r²SCAN run on triclinic Li2ZrGe2O7 (No. 2) finished: crystal density = 4.09 g/cc, energy of cohesion = 5.45 eV per atom
r2SCAN+U run on Cr2O2F3 (C2/c) (remark: the magnetic order is undecided) finished: total magnetic moment per atom = 0.7 μB/atom
r²SCAN run on tetragonal Tl2PdSnSe4 (No. 140) finished: formation energy from the elements = -0.5 eV per atom
r2SCAN+U run on orthorhombic samarium cobaltate finished: formation energy from the elements = -2.5 eV per atom
r²SCAN run on cubic KNi2F6 (No. 225) finished: bulk modulus B = 105 GPa
r²SCAN run on tetragonal MgCd2TeS2 (No. 119) finished: total magnetic moment per atom = 0.0 μB/atom
r²SCAN run on TaBN (Cmcm) finished: crystal density = 12.44 g/cc, decomposition energy (negative if stable) = 614 meV atom⁻¹, energy of cohesion = 6.91 eV per atom, density of states at the Fermi energy = 0.22 per eV per atom
r2SCAN+rVV10 run on orthorhombic Yb3O4Br (No. 63) finished: average volume per atom = 15 A^3/atom